Computed values

Calculations on gaseous GaMe2(NH2)⁺ (doublet, cation of: amidodimethylgallium) with ωB97X-D3(BJ) yield a ZPE correction of 2.608 eV. Calculations on AlH(CH3)Cl adsorbed on Al-terminated Al3Ta(110) with rev-vdW-DF2 yield a ΔZPE of adsorption of 0.03 eV, a net charge of the adsorbed species by Bader analysis of -0.81 e, a Δφ on adsorption at 1.4 nm² per adsorbate of 0.23 eV and a top harmonic vibrational frequency of the adsorbed species of 2998 cm-1. With DFT-LDA, we obtain for an antiparallel bilayer of WSi2N4 sliding from AbBcBbA BaAcAaB to AbBcBbA CbBaBbC stacking (sites lettered from the bottom, anions in capitals) (remark: not checked against measurements) an in-plane lattice constant held at the single-layer value of 2.885 Å, a sliding barrier (out of AbBcBbA BaAcAaB stacking) of 40.48 meV per unit cell, a sliding barrier per area (out of AbBcBbA BaAcAaB stacking) of 5.617 meV/Å², a sliding barrier (out of AbBcBbA CbBaBbC stacking) of 0.21 meV per unit cell and a peak interlayer shear stress (out of AbBcBbA BaAcAaB stacking) of 1179 MPa. Calculations on the reaction [C6H13S]* + HfCp(NMe2)3 → NMe2* + [C6H13S]Hf(C5H5)(NMe2)2 (HfCp(NMe2)3 = (cyclopentadienyl)tris(dimethylamido)hafnium) at a full inhibitor layer of hexanethiol (bound by HexSH + OH* → C6H13S* + H2O; 4.2 per nm²) on amorphous HfO2 with 6.7 OH per nm² (1.19 nm² cell) with ωB97M-V//r²SCAN+rVV10 (remark: not checked against measurements; in the adsorbed product the ligand only bridges to the surface; one patch of a glass that a learned potential made; other bonds change too) yield a ΔE_r for forming the adsorbed products from the non-interacting reactants of 1.61 eV. Calculations on MoCl5 adsorbed on bare Co(0001) (0.84 nm² cell, gas at 10 Pa) with transition-state theory on rev-vdW-DF2//r²SCAN+rVV10 (remark: this method missed its lab check on desorption; the adsorbed molecule has a nearly broken bond) yield a log10 of the equilibrium fractional coverage by the intact molecule at 250 °C, ignoring reactions of 0.0. With transition-state theory on r²SCAN+rVV10, we obtain for the reaction Mo(NtBu)2(NMe2)2 → MoC12H30N4* (in which the surface's N-Si bond parts; Mo(NtBu)2(NMe2)2 = bis(tert-butylimido)bis(dimethylamido)molybdenum) on amorphous Si3N4 with 4.3 NH2 and 4.3 NH per nm² (2.33 nm² cell, gas at 10 Pa) (remark: this method missed its lab check on sticking probabilities; its edge-sharing tetrahedra may be unusually reactive; one patch of a glass that a learned potential made; other bonds change too; the slab has a lower form; with estimated vibrations) a log10 of the net turnover frequency in s⁻¹ at 150 °C, neglecting competing reactions of -8.8, a log10 of the net turnover frequency in s⁻¹ at 250 °C, neglecting competing reactions of -8.1, a log10 of the net turnover frequency in s⁻¹ at 350 °C, neglecting competing reactions of -7.6 and a log10 of the net turnover frequency in s⁻¹ at 450 °C, neglecting competing reactions of -7.3. Calculations on gaseous SiH3(OSiMe3)⁺ (doublet, cation of: (trimethylsiloxy)silane) with ωB97X-D3(BJ) yield a Si–H interatomic distance (central atom to ligand) of 1.479 Å, a Si–O interatomic distance (central atom to ligand) of 1.680 Å, a H-Si-H angle (at the central atom) of 112 degrees, a smallest H-Si-O angle (at the central atom) of 106 degrees and a largest H-Si-O angle (at the central atom) of 107 degrees. Calculations on an O atom (bonded to 1 In and 2 Zn at 1.95 to 2.05 Å) in amorphous In-Zn oxide (In:Zn = 1:2) (defect-free, quenched sample 2) with HSE06 on r²SCAN geometries (remark: such values missed their lab check; a learned potential made the glass) yield a ¹⁷O QCC (C_Q) of 2.54 MHz. With r2SCAN meta-GGA, we obtain for an O atom (bonded to 2 In, 1 Ga and 1 Zn; 3.61 Å from the defect) at interstitial H (charge -1; as H on metal; nearest metals In at 1.9 Å, In at 2.0 Å, Ga at 2.8 Å, Ga at 3.0 Å and In at 3.1 Å) in amorphous In-Ga-Zn-O (In:Ga:Zn = 10:1:1) (remark: such values missed their lab check; a learned potential made the glass; usually not the lowest form at this charge) a ¹⁷O QCC (C_Q) of 2.05 MHz and an electric field gradient asymmetry parameter of 0.76. With r2SCAN meta-GGA, we obtain for Cr in an interstitial position in alpha-quartz SiO2 (in the lowest form on its migration path) (remark: a rival form or path lies close; the supercell may bias an open shell's anisotropy; not checked against measurements) a lowest eigenvalue of the elastic dipole tensor in charge state 0 (positive for lattice expansion) of 0.1 eV, a middle principal value of the elastic dipole tensor P_ij at q = 0 (positive = expands the crystal) of 2.6 eV and a largest principal value of the elastic dipole tensor in charge state 0 (positive for lattice expansion) of 17.7 eV. Calculations on a 0°-aligned PtSe2-on-ZrS2 heterobilayer shifting laterally from AbC AbC to AbC BcA registry (sites lettered from the bottom, anions in capitals, strained to a common lattice) with DFT-LDA (remark: not checked against measurements; the LDA lacks long-range dispersion) yield an interlayer binding energy (in AbC AbC stacking) of 14.57 meV/Å². Calculations on a free-standing wurtzite (P6_3mc) AlN(0001) slab with 6 cation layers (2×2 cell, with 1 × (N³⁻ added on the positive face and N³⁻ taken off on the negative face) per 33 Å² cell) with r²SCAN+rVV10 (remark: not checked against measurements) yield an effective coordination number (ECoN) of cation layer 1 from the positive polar face of 3.7, an effective coordination number (ECoN) of cation layer 2 from the positive polar face of 3.9, an effective coordination number (ECoN) of cation layer 3 from the positive polar face of 4.0, an effective coordination number (ECoN) of cation layer 4 from the positive polar face of 4.0, an effective coordination number (ECoN) of cation layer 5 from the positive polar face of 4.0 and an effective coordination number (ECoN) of cation layer 6 from the positive polar face of 3.1. Calculations on an additional N atom in a-W2N (in one cell, at the most stable site, with nearby atoms W 2.10, W 2.12, W 2.12, W 2.16, W 2.21, W 2.22 Å away, without zero-point energy) with RPBE on rescaled r²SCAN geometries (remark: not checked against measurements; a learned potential made the glass) yield a solution energy per atom at the most stable site relative to N2 gas of -0.94 eV. With HSE06 ΔSCF on r²SCAN geometries, we obtain for an O atom (neighbours Ga at 1.85 Å (which has 4 O), In at 2.05 Å (5 O), Zn at 2.09 Å (5 O); 2.68 Å from the defect) at an O vacancy (charge +2; the missing O was bonded to 1 In, 1 Ga and 1 Zn; nearest metals Ga at 2.3 Å, In at 2.5 Å, Zn at 2.7 Å, Ga at 2.7 Å and Ga at 3.2 Å) in InGaZnO4 in the amorphous state (remark: not checked against measurements; a learned potential made the glass; without the cell's charged background, about 0.2 eV higher per unit of positive charge) an E_B(O 1s) − ⟨E_B(O 1s, defect-free film)⟩ of 0.22 eV. With TASK on r²SCAN+rVV10 geometries, we obtain for a P4mm BaTiO3(001) ferroelectric capacitor with RuO2-terminated SrRuO3(001) top and bottom electrodes in short circuit (17 cation planes thick, ending in BaO, cubic perovskite SrRuO3 strained to fit the film, abrupt single-domain model, with Sr in place of all the outermost cations at its top interface) (remark: not checked against measurements; sensitive to spin) a change in mean electron barrier of both interfaces on polarization reversal (P_up − P_down) of -0.04 eV. Calculations on the gas-phase reaction Ni(Me-amd)2 → Ni(Me-amd)(CH3) + CH3NCNCH3 (Me-amd: N,N'-dimethylacetamidinate) with r²SCAN-D4//PBE0-D3(BJ) (remark: the same calculation in ωB97M-V missed its lab check on main-group barriers; the saddle lies below the separated products; a bond opens before this saddle, over an unknown barrier; the products need a change of spin) yield an activation enthalpy at 298 K (one step) of 190.6 kJ mol⁻¹.